Relaxed structures from a DFT study of these cases:
- trihydrido(trimethylamine)aluminium adsorbed on a full inhibitor layer of butanethiol (bound by BuSH → C4H9S* + ½ H2; 5.6 per nm²) on bare TiN(100)
- the reaction [C4H9S]* + AlH3(NMe3) → H* + [C4H9S]AlH2(NMe3) (AlH3(NMe3) = trihydrido(trimethylamine)aluminium) at a full inhibitor layer of butanethiol (bound by BuSH → C4H9S* + ½ H2; 5.6 per nm²) on bare TiN(100)
- the reaction AlH3(NMe3) → AlH3* + NMe3* (AlH3(NMe3) = trihydrido(trimethylamine)aluminium) at a full inhibitor layer of butanethiol (bound by BuSH → C4H9S* + ½ H2; 5.6 per nm²) on bare TiN(100)
- trihydrido(trimethylamine)aluminium adsorbed on a full inhibitor layer of butanethiol (bound by BuSH → C4H9S* + ½ H2; 5.6 per nm²), less one molecule per cell, on bare TiN(100)
- the reaction [C4H9S]* + AlH3(NMe3) → H* + [C4H9S]AlH2(NMe3) (AlH3(NMe3) = trihydrido(trimethylamine)aluminium) at a full inhibitor layer of butanethiol (bound by BuSH → C4H9S* + ½ H2; 5.6 per nm²), less one molecule per cell, on bare TiN(100)

They can include metastable forms and reference structures, such as a clean host or a free molecule. Learned potentials proposed many of the starting structures, and made any amorphous part.

A slab (C36H82N80S9Ti80), relaxed in r2SCAN+rVV10 with the first 80 atoms held:
287
Lattice="13.3585 0 0 0 13.3585 0 0 0 32.5" pbc="T T F"
N 0 0 6
N 6.679 0 6
Ti 4.676 0.668 6
Ti 11.355 0.668 6
N 2.672 1.336 6
N 9.351 1.336 6
Ti 0.668 2.004 6
Ti 7.347 2.004 6
N 5.343 2.672 6
N 12.023 2.672 6
Ti 3.34 3.34 6
Ti 10.019 3.34 6
N 1.336 4.008 6
N 8.015 4.008 6
Ti 6.011 4.676 6
Ti 12.691 4.676 6
N 4.008 5.343 6
N 10.687 5.343 6
Ti 2.004 6.011 6
Ti 8.683 6.011 6
N 0 6.679 6
N 6.679 6.679 6
Ti 4.676 7.347 6
Ti 11.355 7.347 6
N 2.672 8.015 6
N 9.351 8.015 6
Ti 0.668 8.683 6
Ti 7.347 8.683 6
N 5.343 9.351 6
N 12.023 9.351 6
Ti 3.34 10.019 6
Ti 10.019 10.019 6
N 1.336 10.687 6
N 8.015 10.687 6
Ti 6.011 11.355 6
Ti 12.691 11.355 6
N 4.008 12.023 6
N 10.687 12.023 6
Ti 2.004 12.691 6
Ti 8.683 12.691 6
Ti 0 0 8.112
Ti 6.679 0 8.112
N 4.676 0.668 8.112
N 11.355 0.668 8.112
Ti 2.672 1.336 8.112
Ti 9.351 1.336 8.112
N 0.668 2.004 8.112
N 7.347 2.004 8.112
Ti 5.343 2.672 8.112
Ti 12.023 2.672 8.112
N 3.34 3.34 8.112
N 10.019 3.34 8.112
Ti 1.336 4.008 8.112
Ti 8.015 4.008 8.112
N 6.011 4.676 8.112
N 12.691 4.676 8.112
Ti 4.008 5.343 8.112
Ti 10.687 5.343 8.112
N 2.004 6.011 8.112
N 8.683 6.011 8.112
Ti 0 6.679 8.112
Ti 6.679 6.679 8.112
N 4.676 7.347 8.112
N 11.355 7.347 8.112
Ti 2.672 8.015 8.112
Ti 9.351 8.015 8.112
N 0.668 8.683 8.112
N 7.347 8.683 8.112
Ti 5.343 9.351 8.112
Ti 12.023 9.351 8.112
N 3.34 10.019 8.112
N 10.019 10.019 8.112
Ti 1.336 10.687 8.112
Ti 8.015 10.687 8.112
N 6.011 11.355 8.112
N 12.691 11.355 8.112
Ti 4.008 12.023 8.112
Ti 10.687 12.023 8.112
N 2.004 12.691 8.112
N 8.683 12.691 8.112
Ti 4.662 0.664 10.238
Ti 11.358 0.651 10.207
Ti 0.675 1.992 10.216
Ti 7.367 2.014 10.23
N 12.018 2.676 10.238
Ti 3.351 3.353 10.234
Ti 10.003 3.36 10.23
Ti 6.007 4.67 10.245
Ti 12.686 4.698 10.231
N 10.688 5.339 10.22
Ti 1.985 6.001 10.235
Ti 8.701 6.015 10.226
Ti 4.684 7.35 10.229
Ti 11.333 7.332 10.232
Ti 0.675 8.68 10.232
Ti 7.33 8.675 10.237
Ti 3.326 10.009 10.236
Ti 10.032 10.03 10.222
Ti 12.68 11.345 10.229
Ti 6.024 11.363 10.224
Ti 2.018 12.691 10.22
Ti 8.668 12.688 10.236
N 6.675 0.014 10.269
N 2.671 1.346 10.267
N 9.359 1.335 10.271
N 5.349 2.664 10.273
N 1.331 4.001 10.266
N 8.011 4.019 10.277
N 4.002 5.351 10.272
N 6.682 6.67 10.274
N 13.347 6.687 10.274
N 2.672 8.003 10.272
N 9.341 8.029 10.27
N 12.025 9.339 10.27
N 5.337 9.359 10.268
N 1.33 10.691 10.267
N 8.019 10.678 10.269
N 4.013 12.013 10.269
N 10.679 12.027 10.263
N 0.007 13.344 10.257
N 11.419 0.687 12.23
N 0.605 1.957 12.246
Ti 12.023 2.673 12.22
N 8.731 6.052 12.249
N 10.078 10.052 12.25
N 2.062 12.719 12.25
N 4.605 0.637 12.287
N 7.424 2.043 12.269
N 3.394 3.364 12.291
N 5.945 4.645 12.304
N 1.92 5.975 12.289
N 11.285 7.333 12.274
N 4.732 7.378 12.264
N 0.723 8.713 12.265
N 7.278 8.654 12.3
N 3.269 9.985 12.293
N 12.625 11.323 12.292
N 6.071 11.39 12.257
N 8.618 12.665 12.299
Ti 6.678 0.027 12.375
Ti 9.374 1.326 12.375
Ti 2.648 1.372 12.363
Ti 5.359 2.652 12.376
N 10.02 3.329 12.374
Ti 1.331 3.998 12.373
Ti 8.019 4.034 12.398
N 12.698 4.668 12.379
Ti 10.695 5.34 12.434
Ti 4 5.359 12.379
Ti 6.692 6.657 12.39
Ti 13.333 6.695 12.39
Ti 2.68 7.993 12.372
Ti 9.336 8.047 12.378
Ti 12.038 9.333 12.375
Ti 5.335 9.372 12.376
Ti 1.329 10.708 12.376
Ti 8.029 10.673 12.374
Ti 4.022 12.006 12.367
Ti 10.68 12.054 12.37
Ti 0.021 13.323 12.356
H 10.758 5.271 14.156
S 10.304 0.137 14.494
S 6.226 1.421 14.511
S 2.008 2.828 14.524
S 7.602 5.435 14.534
S 3.575 6.75 14.519
S 12.93 8.11 14.521
S 8.945 9.488 14.511
S 4.926 10.769 14.509
S 0.931 12.143 14.511
H 13.257 1.686 14.718
H 4.031 0.546 14.98
H 12.707 4.109 15.152
H 5.411 4.636 15.182
H 1.38 5.972 15.153
H 10.75 7.308 15.187
H 6.767 8.69 15.186
H 2.753 9.93 15.155
H 12.118 11.321 15.189
H 8.124 12.741 15.205
C 0.507 2.299 15.398
C 4.917 0.77 15.586
C 6.368 4.775 15.697
C 2.334 6.091 15.677
C 11.705 7.452 15.699
C 7.723 8.845 15.697
C 3.704 10.091 15.675
C 13.073 11.492 15.698
C 9.081 12.921 15.708
H 11.245 2.274 16.041
C 13.039 3.445 15.962
H 6.724 3.788 16.003
H 2.668 5.092 15.968
H 12.054 6.46 15.997
H 8.083 7.865 16.017
H 4.073 9.109 15.981
H 0.085 10.517 16.023
H 5.271 13.177 15.989
H 9.435 11.96 16.088
H 0.824 1.627 16.199
H 4.251 2.696 16.243
H 8.589 1.533 16.402
H 12.42 -0.001 16.536
H 10.536 4.639 16.467
H 7.142 10.737 16.535
H 3.062 11.944 16.54
H 0.302 4.052 16.629
H 5.829 6.663 16.567
H 1.77 7.956 16.572
H 11.138 9.324 16.576
C 4.559 1.747 16.693
C 11.823 2.913 16.715
C 8.927 0.581 16.827
H 2.655 0.791 16.926
C 6.21 5.693 16.901
C 2.179 6.992 16.891
C 11.554 8.366 16.904
C 7.563 9.787 16.882
C 3.52 11.009 16.874
C 12.9 12.436 16.88
H 9.907 0.77 17.279
H 5.445 1.956 17.303
C 10.927 4.009 17.271
H 7.197 5.873 17.345
H 3.169 7.193 17.317
H 12.543 8.58 17.327
H 8.552 10.012 17.298
H 4.502 11.267 17.287
H 0.53 12.718 17.264
H 12.168 2.265 17.531
H 4.29 4.941 17.518
H 6.979 13.277 17.453
C 3.432 1.216 17.572
H 0.286 6.209 17.552
H 9.684 7.524 17.56
H 5.688 8.982 17.563
H 1.686 10.117 17.558
H 11.092 11.542 17.63
H 2.398 3.092 17.849
H 10.075 3.587 17.81
C 7.955 0.126 17.907
H 11.478 4.646 17.968
C 5.278 5.111 17.959
C 1.285 6.383 17.967
C 10.667 7.758 17.986
C 6.681 9.198 17.976
C 2.669 10.374 17.968
C 12.083 11.819 18.009
H 3.804 0.386 18.182
H 1.677 5.397 18.245
H 5.646 4.124 18.261
H 11.092 6.8 18.301
H 7.093 8.234 18.292
H 3.125 9.426 18.273
H 12.556 10.883 18.328
H 8.301 12.535 18.332
C 2.819 2.289 18.461
H 7.464 2.119 18.603
H 11.436 0.321 18.92
H 4.781 6.995 18.919
H 10.075 9.629 18.921
H 6.136 11.087 18.9
H 2.009 12.209 18.924
C 7.803 1.163 19.012
H 0.771 8.24 18.968
H 2.017 1.886 19.084
H 3.567 2.735 19.122
C 5.15 6.002 19.187
C 1.178 7.255 19.211
C 10.509 8.665 19.199
C 6.548 10.116 19.184
C 2.497 11.268 19.188
C 11.936 12.751 19.204
H 8.759 1.342 19.512
H 7.522 10.296 19.646
H 3.465 11.514 19.633
H 12.914 13.016 19.614
H 6.117 6.135 19.678
H 2.159 7.41 19.666
H 11.478 8.866 19.665
H 7.083 0.846 19.769
H 4.459 5.576 19.919
H 5.892 9.684 19.944
H 0.528 6.801 19.961
H 9.863 8.214 19.955
H 1.891 10.782 19.955
H 11.353 12.288 20.003

A slab (AlC39H93N81S9Ti80), relaxed in r2SCAN+rVV10 with the first 80 atoms held:
303
Lattice="13.3585 0 0 0 13.3585 0 0 0 30" pbc="T T F"
N 0 0 6
N 6.679 0 6
Ti 4.676 0.668 6
Ti 11.355 0.668 6
N 2.672 1.336 6
N 9.351 1.336 6
Ti 0.668 2.004 6
Ti 7.347 2.004 6
N 5.343 2.672 6
N 12.023 2.672 6
Ti 3.34 3.34 6
Ti 10.019 3.34 6
N 1.336 4.008 6
N 8.015 4.008 6
Ti 6.011 4.676 6
Ti 12.691 4.676 6
N 4.008 5.343 6
N 10.687 5.343 6
Ti 2.004 6.011 6
Ti 8.683 6.011 6
N 0 6.679 6
N 6.679 6.679 6
Ti 4.676 7.347 6
Ti 11.355 7.347 6
N 2.672 8.015 6
N 9.351 8.015 6
Ti 0.668 8.683 6
Ti 7.347 8.683 6
N 5.343 9.351 6
N 12.023 9.351 6
Ti 3.34 10.019 6
Ti 10.019 10.019 6
N 1.336 10.687 6
N 8.015 10.687 6
Ti 6.011 11.355 6
Ti 12.691 11.355 6
N 4.008 12.023 6
N 10.687 12.023 6
Ti 2.004 12.691 6
Ti 8.683 12.691 6
Ti 0 0 8.112
Ti 6.679 0 8.112
N 4.676 0.668 8.112
N 11.355 0.668 8.112
Ti 2.672 1.336 8.112
Ti 9.351 1.336 8.112
N 0.668 2.004 8.112
N 7.347 2.004 8.112
Ti 5.343 2.672 8.112
Ti 12.023 2.672 8.112
N 3.34 3.34 8.112
N 10.019 3.34 8.112
Ti 1.336 4.008 8.112
Ti 8.015 4.008 8.112
N 6.011 4.676 8.112
N 12.691 4.676 8.112
Ti 4.008 5.343 8.112
Ti 10.687 5.343 8.112
N 2.004 6.011 8.112
N 8.683 6.011 8.112
Ti 0 6.679 8.112
Ti 6.679 6.679 8.112
N 4.676 7.347 8.112
N 11.355 7.347 8.112
Ti 2.672 8.015 8.112
Ti 9.351 8.015 8.112
N 0.668 8.683 8.112
N 7.347 8.683 8.112
Ti 5.343 9.351 8.112
Ti 12.023 9.351 8.112
N 3.34 10.019 8.112
N 10.019 10.019 8.112
Ti 1.336 10.687 8.112
Ti 8.015 10.687 8.112
N 6.011 11.355 8.112
N 12.691 11.355 8.112
Ti 4.008 12.023 8.112
Ti 10.687 12.023 8.112
N 2.004 12.691 8.112
N 8.683 12.691 8.112
Ti 4.694 0.655 10.214
Ti 11.374 0.673 10.218
N 2.678 1.337 10.234
Ti 0.652 1.997 10.209
Ti 7.364 2.022 10.241
Ti 10.023 3.321 10.247
Ti 5.996 4.661 10.244
Ti 12.7 4.686 10.223
N 10.681 5.346 10.24
Ti 1.981 6.004 10.24
Ti 8.665 6.026 10.21
Ti 4.683 7.335 10.24
Ti 11.337 7.372 10.221
Ti 0.678 8.689 10.224
Ti 7.329 8.678 10.236
Ti 3.331 10 10.232
Ti 10.024 10.033 10.221
Ti 12.675 11.344 10.231
Ti 6.027 11.358 10.223
Ti 2.019 12.666 10.203
Ti 8.674 12.699 10.244
N 6.685 0.012 10.268
N 9.362 1.331 10.278
N 5.342 2.665 10.274
N 12.026 2.681 10.26
Ti 3.34 3.361 10.256
N 1.329 4.001 10.274
N 8.016 4.016 10.276
N 3.994 5.346 10.281
N 6.672 6.668 10.273
N 13.344 6.692 10.265
N 2.674 7.998 10.273
N 9.337 8.032 10.262
N 5.336 9.353 10.269
N 12.025 9.35 10.264
N 1.331 10.686 10.263
N 8.019 10.683 10.268
N 4.019 12.004 10.257
N 10.683 12.037 10.268
N 0.012 13.341 10.26
N 4.623 0.62 12.25
N 11.445 0.694 12.248
Ti 2.692 1.334 12.213
N 0.713 1.936 12.241
Ti 10.679 5.348 12.222
N 8.726 6.056 12.238
N 2.079 12.698 12.222
N 7.421 2.04 12.295
N 5.941 4.64 12.31
N 12.651 4.743 12.289
N 1.907 5.98 12.296
N 11.278 7.342 12.281
N 4.725 7.372 12.275
N 0.718 8.709 12.263
N 7.277 8.653 12.296
N 3.273 9.979 12.291
N 10.075 10.058 12.254
N 12.63 11.329 12.297
N 6.072 11.386 12.256
N 8.619 12.667 12.296
Ti 6.67 0.038 12.369
Ti 9.39 1.336 12.387
Ti 5.347 2.663 12.387
Ti 12.063 2.667 12.374
N 3.325 3.327 12.442
N 10.037 3.347 12.421
Ti 1.276 4 12.365
Ti 8.024 4.025 12.392
Ti 3.974 5.332 12.398
Ti 6.692 6.646 12.378
Ti 13.324 6.723 12.366
Ti 2.684 7.98 12.369
Ti 9.328 8.06 12.366
Ti 12.032 9.338 12.374
Ti 5.337 9.367 12.377
Ti 1.332 10.708 12.367
Ti 8.025 10.681 12.374
Ti 4.032 11.98 12.355
Ti 10.683 12.054 12.375
Ti 0.033 13.319 12.365
S 10.277 0.122 14.495
S 6.078 1.455 14.528
S 13.317 2.995 14.532
S 7.677 5.417 14.538
S 3.584 6.684 14.532
S 12.921 8.169 14.548
S 8.922 9.497 14.513
S 4.918 10.78 14.511
S 0.971 12.181 14.488
H 3.945 0.359 14.757
H 12.058 4.995 14.937
H 1.382 5.881 15.117
H 2.742 9.917 15.114
H 8.061 12.741 15.136
H 10.399 3.218 15.211
H 5.534 4.567 15.232
H 10.719 7.426 15.245
H 6.743 8.695 15.182
H 12.148 11.447 15.215
C 4.624 0.876 15.449
H 3.573 2.755 15.446
C 12.314 4.12 15.547
C 6.486 4.744 15.742
C 2.329 5.991 15.657
C 7.696 8.859 15.696
C 3.683 10.084 15.651
C 13.107 11.629 15.712
C 9.004 12.926 15.663
C 11.675 7.601 15.753
H 2.665 4.993 15.95
H 8.057 7.882 16.026
H 4.056 9.102 15.955
C 11.057 3.426 16.061
H 6.866 3.772 16.067
H 12.025 6.646 16.146
H 0.099 10.671 16.102
H 9.337 11.97 16.075
H 4.968 0.117 16.156
H 2.016 0.953 16.209
C 3.891 1.994 16.174
H 8.436 1.533 16.304
H 12.597 0.242 16.395
H 12.944 4.466 16.37
H 11.338 2.447 16.466
H 1.779 7.86 16.538
H 11.078 9.518 16.527
H 7.098 10.753 16.516
H 2.962 11.9 16.541
H 5.915 6.642 16.567
C 8.828 0.613 16.753
H 10.107 5.234 16.765
C 12.96 12.659 16.823
C 2.673 1.462 16.921
H 4.573 2.492 16.871
H 1.557 3.307 16.907
C 6.296 5.68 16.926
C 2.162 6.892 16.874
C 11.508 8.584 16.902
C 7.522 9.809 16.873
C 3.462 10.981 16.861
C 10.295 4.217 17.124
H 9.81 0.862 17.17
H 9.308 3.759 17.248
H 0.59 12.871 17.247
H 3.149 7.077 17.314
H 12.498 8.829 17.306
H 8.507 10.045 17.293
H 4.43 11.277 17.282
H 7.27 5.877 17.392
H 4.362 4.935 17.501
H 0.242 6.167 17.509
H 5.651 8.995 17.55
H 1.685 9.957 17.512
H 11.036 11.989 17.514
H 6.932 13.244 17.485
H 3.004 0.709 17.647
C 1.898 2.561 17.628
H 9.643 7.783 17.626
C 7.916 0.161 17.884
C 1.238 6.313 17.939
C 2.64 10.283 17.939
C 12.028 12.19 17.932
C 5.34 5.106 17.966
C 10.64 8.015 18.02
C 6.638 9.224 17.968
H 1.008 2.168 18.13
H 1.596 5.32 18.233
H 3.159 9.369 18.25
H 5.694 4.121 18.291
H 7.055 8.266 18.295
H 12.389 11.236 18.332
H 8.327 12.609 18.336
H 2.524 3.064 18.372
H 11.987 4.713 18.415
H 11.065 7.061 18.352
H 7.232 2.111 18.541
C 11 4.246 18.475
H 11.573 0.815 18.679
C 7.763 1.243 18.944
H 11.142 3.23 18.855
H 4.805 6.993 18.904
H 0.731 8.186 18.914
H 10.107 9.924 18.912
H 6.068 11.118 18.878
H 1.8 12.043 18.878
C 11.916 13.208 19.059
H 10.418 4.799 19.216
C 5.18 6.005 19.185
C 1.126 7.201 19.172
C 10.52 8.957 19.211
C 6.489 10.152 19.167
C 2.389 11.164 19.153
H 8.74 1.587 19.294
H 12.89 0.011 19.531
H 2.104 7.35 19.636
H 7.459 10.346 19.632
H 3.334 11.521 19.57
H 4.585 0.272 19.742
H 6.139 6.152 19.69
H 11.5 9.145 19.658
H 7.214 0.877 19.813
H 11.217 12.884 19.833
H 4.489 5.566 19.907
H 0.461 6.761 19.919
H 5.836 9.717 19.928
H 1.843 10.626 19.933
H 9.872 8.542 19.986
H 1.918 0.615 20.177
H 4.483 2.948 20.275
H 1.826 2.339 20.574
Al 4.71 1.456 20.816
C 1.832 1.334 20.991
H 0.901 1.156 21.541
H 3.042 12.455 21.677
N 2.996 1.187 21.887
H 5.788 1.26 21.987
H 2.953 3.191 22.512
C 3.001 13.192 22.478
C 2.93 2.199 22.959
H 2.095 13.035 23.073
H 3.881 13.083 23.11
H 2.01 2.079 23.54
H 3.794 2.082 23.611

A slab (AlC39H93N81S9Ti80), relaxed in r2SCAN+rVV10 with the first 80 atoms held:
303
Lattice="13.3585 0 0 0 13.3585 0 0 0 30" pbc="T T F"
N 0 0 6
N 6.679 0 6
Ti 4.676 0.668 6
Ti 11.355 0.668 6
N 2.672 1.336 6
N 9.351 1.336 6
Ti 0.668 2.004 6
Ti 7.347 2.004 6
N 5.343 2.672 6
N 12.023 2.672 6
Ti 3.34 3.34 6
Ti 10.019 3.34 6
N 1.336 4.008 6
N 8.015 4.008 6
Ti 6.011 4.676 6
Ti 12.691 4.676 6
N 4.008 5.343 6
N 10.687 5.343 6
Ti 2.004 6.011 6
Ti 8.683 6.011 6
N 0 6.679 6
N 6.679 6.679 6
Ti 4.676 7.347 6
Ti 11.355 7.347 6
N 2.672 8.015 6
N 9.351 8.015 6
Ti 0.668 8.683 6
Ti 7.347 8.683 6
N 5.343 9.351 6
N 12.023 9.351 6
Ti 3.34 10.019 6
Ti 10.019 10.019 6
N 1.336 10.687 6
N 8.015 10.687 6
Ti 6.011 11.355 6
Ti 12.691 11.355 6
N 4.008 12.023 6
N 10.687 12.023 6
Ti 2.004 12.691 6
Ti 8.683 12.691 6
Ti 0 0 8.112
Ti 6.679 0 8.112
N 4.676 0.668 8.112
N 11.355 0.668 8.112
Ti 2.672 1.336 8.112
Ti 9.351 1.336 8.112
N 0.668 2.004 8.112
N 7.347 2.004 8.112
Ti 5.343 2.672 8.112
Ti 12.023 2.672 8.112
N 3.34 3.34 8.112
N 10.019 3.34 8.112
Ti 1.336 4.008 8.112
Ti 8.015 4.008 8.112
N 6.011 4.676 8.112
N 12.691 4.676 8.112
Ti 4.008 5.343 8.112
Ti 10.687 5.343 8.112
N 2.004 6.011 8.112
N 8.683 6.011 8.112
Ti 0 6.679 8.112
Ti 6.679 6.679 8.112
N 4.676 7.347 8.112
N 11.355 7.347 8.112
Ti 2.672 8.015 8.112
Ti 9.351 8.015 8.112
N 0.668 8.683 8.112
N 7.347 8.683 8.112
Ti 5.343 9.351 8.112
Ti 12.023 9.351 8.112
N 3.34 10.019 8.112
N 10.019 10.019 8.112
Ti 1.336 10.687 8.112
Ti 8.015 10.687 8.112
N 6.011 11.355 8.112
N 12.691 11.355 8.112
Ti 4.008 12.023 8.112
Ti 10.687 12.023 8.112
N 2.004 12.691 8.112
N 8.683 12.691 8.112
Ti 4.695 0.656 10.213
Ti 11.373 0.671 10.219
N 2.678 1.336 10.234
Ti 0.653 1.998 10.209
Ti 7.363 2.022 10.242
Ti 10.023 3.322 10.247
Ti 5.997 4.661 10.245
Ti 12.7 4.685 10.222
N 10.681 5.347 10.24
Ti 1.982 6.005 10.24
Ti 8.664 6.025 10.211
Ti 4.681 7.335 10.24
Ti 11.338 7.373 10.221
Ti 0.677 8.689 10.225
Ti 7.329 8.679 10.237
Ti 3.332 10.001 10.231
Ti 10.023 10.033 10.223
Ti 12.677 11.345 10.232
Ti 6.027 11.357 10.224
Ti 2.018 12.666 10.204
Ti 8.675 12.7 10.245
N 6.685 0.012 10.268
N 9.361 1.332 10.278
N 5.342 2.667 10.274
N 12.025 2.68 10.261
Ti 3.339 3.361 10.256
N 1.329 4.002 10.274
N 8.016 4.015 10.277
N 3.994 5.345 10.282
N 6.671 6.669 10.273
N 13.344 6.691 10.265
N 2.672 7.999 10.273
N 9.338 8.032 10.263
N 5.336 9.352 10.269
N 12.024 9.351 10.265
N 1.331 10.685 10.263
N 8.019 10.684 10.269
N 4.019 12.005 10.257
N 10.683 12.035 10.269
N 0.011 13.342 10.261
N 4.623 0.62 12.249
N 11.444 0.693 12.25
Ti 2.691 1.335 12.214
N 0.712 1.936 12.242
Ti 10.679 5.348 12.222
N 8.726 6.056 12.24
N 2.078 12.699 12.224
N 7.421 2.04 12.296
N 5.941 4.64 12.31
N 12.651 4.744 12.288
N 1.909 5.982 12.297
N 11.278 7.341 12.28
N 4.725 7.371 12.276
N 0.718 8.709 12.266
N 7.277 8.653 12.295
N 3.274 9.98 12.292
N 10.075 10.058 12.258
N 12.63 11.329 12.297
N 6.072 11.385 12.257
N 8.619 12.668 12.298
Ti 6.669 0.038 12.37
Ti 9.389 1.336 12.389
Ti 5.348 2.663 12.386
Ti 12.06 2.666 12.373
N 3.325 3.328 12.443
N 10.037 3.347 12.423
Ti 1.276 4 12.363
Ti 8.023 4.026 12.393
Ti 3.972 5.335 12.4
Ti 6.692 6.646 12.377
Ti 13.325 6.723 12.367
Ti 2.684 7.982 12.37
Ti 9.328 8.06 12.369
Ti 12.032 9.339 12.375
Ti 5.336 9.366 12.378
Ti 1.332 10.706 12.369
Ti 8.024 10.68 12.374
Ti 4.032 11.98 12.356
Ti 10.681 12.055 12.379
Ti 0.035 13.317 12.366
S 10.278 0.123 14.503
S 6.077 1.461 14.527
S 13.305 2.994 14.531
S 7.675 5.416 14.541
S 3.589 6.698 14.537
S 8.92 9.489 14.517
S 4.929 10.782 14.513
S 0.975 12.165 14.49
S 12.918 8.165 14.552
H 3.962 0.33 14.755
H 12.019 4.978 14.931
H 1.381 5.929 15.141
H 8.064 12.738 15.147
H 10.395 3.18 15.248
H 5.53 4.571 15.238
H 10.706 7.45 15.245
H 6.74 8.687 15.189
H 2.754 9.951 15.169
H 12.145 11.458 15.224
H 3.511 2.742 15.334
C 4.612 0.893 15.439
C 12.298 4.115 15.548
C 6.487 4.732 15.743
C 2.335 6.019 15.672
C 7.696 8.843 15.7
C 3.708 10.109 15.684
C 13.112 11.61 15.715
C 9.01 12.91 15.672
C 11.666 7.598 15.752
H 6.863 3.751 16.047
H 2.657 5.013 15.955
H 8.056 7.861 16.018
H 4.075 9.127 15.993
C 3.839 2.023 16.098
C 11.061 3.405 16.087
H 11.997 6.63 16.13
H 0.089 10.638 16.085
H 9.344 11.945 16.061
H 4.958 0.175 16.187
H 1.974 0.957 16.161
H 12.665 0.226 16.43
H 8.448 1.502 16.369
H 12.933 4.484 16.358
H 11.362 2.435 16.497
H 7.103 10.727 16.544
H 5.931 6.615 16.612
H 1.86 7.903 16.574
H 11.112 9.517 16.554
H 3.061 11.962 16.55
C 8.838 0.569 16.79
H 4.497 2.566 16.785
H 1.494 3.327 16.804
H 10.092 5.206 16.787
C 12.999 12.625 16.843
C 2.627 1.494 16.857
C 6.312 5.644 16.947
C 2.192 6.911 16.898
C 11.519 8.567 16.917
C 7.531 9.78 16.888
C 3.532 11.032 16.882
H 9.821 0.802 17.216
C 10.301 4.194 17.152
H 9.322 3.722 17.294
H 12.513 8.782 17.328
H 8.519 10.013 17.303
H 4.518 11.3 17.281
H 0.635 12.798 17.268
H 7.291 5.828 17.408
H 3.178 7.042 17.359
C 1.844 2.601 17.539
H 4.379 4.904 17.525
H 0.219 6.302 17.491
H 11.054 12.012 17.531
H 6.932 13.206 17.488
H 2.971 0.768 17.603
H 9.634 7.795 17.616
H 5.664 8.96 17.574
H 1.715 10.126 17.594
C 7.922 0.076 17.901
C 1.219 6.36 17.935
C 12.055 12.173 17.949
C 5.365 5.049 17.983
C 10.631 8.002 18.021
C 6.656 9.183 17.985
C 2.7 10.398 17.991
H 0.96 2.218 18.059
H 1.501 5.332 18.191
H 2.478 3.125 18.261
H 5.711 4.05 18.271
H 11.034 7.036 18.344
H 7.076 8.219 18.296
H 3.17 9.459 18.305
H 12.384 11.201 18.334
H 8.313 12.489 18.296
H 11.999 4.733 18.417
C 11.023 4.246 18.494
H 11.677 0.805 18.722
H 7.314 2.008 18.679
H 11.192 3.235 18.877
H 10.134 9.911 18.933
H 6.104 11.066 18.924
H 2.029 12.242 18.907
C 7.794 1.09 19.028
H 4.864 6.913 18.985
H 0.858 8.232 18.975
C 11.984 13.18 19.089
H 10.441 4.79 19.24
C 5.232 5.912 19.23
C 1.159 7.206 19.201
C 10.521 8.931 19.223
C 6.522 10.094 19.198
C 2.535 11.317 19.194
H 4.466 1.964 19.292
H 8.778 1.359 19.425
H 3.506 11.591 19.618
H 12.964 13.297 19.561
H 6.197 6.03 19.73
H 2.139 7.252 19.686
H 11.501 9.09 19.683
H 7.497 10.278 19.658
H 7.204 0.689 19.856
H 4.542 5.465 19.949
H 0.444 6.799 19.919
H 11.274 12.873 19.86
H 1.954 1.322 20.001
H 9.856 8.521 19.986
H 5.873 9.655 19.959
H 1.944 10.843 19.983
H 2.549 3.627 20.395
Al 4.809 1.677 20.83
C 1.993 1.129 21.072
H 2.296 0.095 21.235
H 5.018 0.139 21.247
H 1.003 1.297 21.511
C 2.598 3.434 21.466
H 5.705 2.769 21.591
N 2.99 2.028 21.688
H 1.619 3.632 21.915
H 3.346 4.087 21.913
C 3.076 1.76 23.137
H 3.376 0.724 23.288
H 2.107 1.937 23.615
H 3.827 2.415 23.576
